Computed values

Mg8YZn4 (C2/m), neutral vacancy on the magnesium sublattice (VMg) (site 2 of 4), 52-atom cell, from the pure elements; r2SCAN+D3(BJ) (remark: doubtful); formation enthalpy 1.30 eV
Cs2Tl3Br5 (C2/m), neutral Tl vacancy (6-fold site), 30-atom cell, from the pure elements; vdW-DF-C09 (remark: doubtful: it includes the strain energy of another functional's geometry); formation enthalpy 2.50 eV
Ti6Cu5Al (P4mm), neutral Cu vacancy (site 1 of 5), 48-atom cell, from the pure elements; DFT-LDA (remark: doubtful: it includes the strain energy of another functional's geometry); formation enthalpy 1.50 eV
ordered PbS0.125Se0.875 (Pmmm), neutral sulfur antisite on the selenium site (SSe) (site 3 of 4), 32-atom cell, from the pure elements; GGA-PBEsol; formation enthalpy 0.02 eV